the gas-phase dissociative ionization e⁻ + AlMe(OMe) → Al(OMe) + CH3⁺ + 2 e⁻ was studied in r²SCAN-D4//ωB97X-D3(BJ) (remark: not checked against measurements), where its minimum energy thermochemically required for the reaction at 0 K equals 11.63 eV. Within PBE0-D3(BJ)//ωB97X-D3(BJ), the gas-phase dissociative electron attachment e⁻ + TiFCl3 → TiFCl2⁻ + Cl (remark: not checked against measurements) is found to have a minimum energy thermochemically required for the reaction at 0 K of 2.08 eV.